compound, symmetry, case, theory, remark, result
cubic Y2O3, Ia-3, "vacancy of O next to a vacancy of O, charge 0, atom: Y with 4 O at 2.26 to 2.29 Å, 2.3 Å from the defect", PBEsol ΔSCF on r2SCAN geometries, "such values missed their lab check, which had only other elements", core-level Y 3d binding-energy shift (relative to the same site in the perfect crystal) -0.66 eV; core-level Y 3d binding-energy shift (relative to the mean over Y's sites in the perfect crystal) -0.68 eV
ordered Hf0.5Zr0.5O2, Pc, "Mg_Hf–Y_Hf pair, polar orthorhombic phase, Hf and Zr in alternate (001) planes, charge -1, atom: Y with 7 O at 2.14 to 3.05 Å, part of the defect", PBEsol ΔSCF on r2SCAN geometries, "such values missed their lab check, which had only other elements", core-level Y 3d binding-energy shift (relative to Y on Hf's site at charge -1) 0.27 eV